We ran DFT-LDA on the (100) surface of MoPtNi2 (I4/mmm) (3.7 Å film) and found that its density of states within about 0.2 eV of the Fermi level is 1.539 states/eV per atom.
We ran r²SCAN+SOC on a (101)-oriented surface of tetragonal Ca-Pd-Ag compound Ca5Pd4Ag (P4/mmm) (6.9 Å film) (remark: doubtful) and found that its density of states within about 0.2 eV of the Fermi level is 0.403 states/eV per atom.
We ran DFT-LDA on a (001)-oriented surface of tetragonal Ca-Mg compound Ca4Mg (I4/m) (10.0 Å film) and found that its density of states within about 0.2 eV of the Fermi level is 1.226 states/eV per atom.
We ran SOGGA on a (110)-oriented surface of monoclinic Ag-Zn-Ga compound Ag8Zn2Ga (C2/m) (7.8 Å film) and found that its density of states within about 0.2 eV of the Fermi level is 0.294 states/eV per atom.
When tetragonal scandium hafnium nitride (ScHfN2) (P4/mmm) is calculated with DFT (PBEsol), the density of states within about 0.2 eV of the Fermi level is 0.209 states/eV per atom and the mean Fermi velocity is 9.226 10⁵ m/s.
When the (100) surface of ScRh2Si (I4/mmm) (8.2 Å film) is calculated with DFT (PBEsol), the density of states within about 0.2 eV of the Fermi level is 0.447 states/eV per atom.
We ran DFT (PBEsol) on the (11-20) surface of YbPt2B (P6222) (3.6 Å film) (remark: doubtful) and found that its density of states within about 0.2 eV of the Fermi level is 2.703 states/eV per atom.
We ran rev-vdW-DF2 on a (100)-oriented surface of monoclinic titanium molybdenum nitride (Ti3MoN2) (C2/m) (8.5 Å film) and found that its density of states within about 0.2 eV of the Fermi level is 0.703 states/eV per atom.
We ran HSE06 hybrid DFT on the (10-11) surface of TaNi2P2 (P-3m1) (13.8 Å film) and found that its density of states within about 0.2 eV of the Fermi level is 0.408 states/eV per atom.
When the (001) surface of WAg (Cmme) (9.3 Å film) is calculated with WC, the density of states within about 0.2 eV of the Fermi level is 0.592 states/eV per atom.
We ran DFT-LDA on a film with its surfaces parallel to the (110) planes of zirconium telluride (Zr3Te) (about 10 Å thick, with Se for the outermost Te) and found that its density of states within about 0.2 eV of the Fermi level is 1.219 states/eV per atom.
When a (100)-oriented surface of tetragonal Co-Au-Zn compound CoAu2Zn5 (I4/mmm) (3.9 Å film) is calculated with r2SCAN meta-GGA, the density of states within about 0.2 eV of the Fermi level is 0.378 states/eV per atom.